First-principles data

Formula; System; Theory; Remark; Result
gallium vacancy near the interface of HfO2 with the (110) surface of GaAs; 3.3 Å into the GaAs from interface 2, the lower (110) face of GaAs against HfO2, at a site bonded to 4 As, Fermi level at the VBM of GaAs, against α-Ga; HSE06; "one site in one model; the defect moves or rebonds away from this site; a hybrid's energy for a metal is a doubtful reference; not checked against measurements"; E^f (q = +1) 2.84 eV
CH3CCHCCH2 on the (101) face of Al/Cu-terminated θ-CuAl2; -; optB88-vdW//rev-vdW-DF2; the same calculation in rev-vdW-DF2 missed its lab check; formation energy ΔEf with respect to gaseous CH4 and H2 5.14 eV
N on O's site in amorphous In-Ga-Zn oxide (In:Ga:Zn = 3:1:2); at an O site originally bonded to Zn at 1.93 Å, In at 2.17 Å, Zn at 2.22 Å, In at 2.26 Å, Fermi level at the conduction band minimum, against ½N2 and ½O2; HSE06 (relaxed in HSE06); "a learned potential made the glass; not checked against measurements, and a related check on crystals missed; one site in one model; includes a lasting rearrangement of the glass"; defect formation energy E^f[X^q] for q = +1 5.22 eV
CH3CH2O on F/Rh(111) at an F precoverage of 9.9 atoms/nm²; 1.01 nm² cell; optB88-vdW//rev-vdW-DF2; the same calculation in rev-vdW-DF2 missed its lab check on clean surfaces; "formation energy w.r.t. CH4(g) + H2O(g) + H2(g) 0.98 eV; change in adsorbate binding energy from the clean surface (positive = weakened, negative = strengthened) -0.12 eV"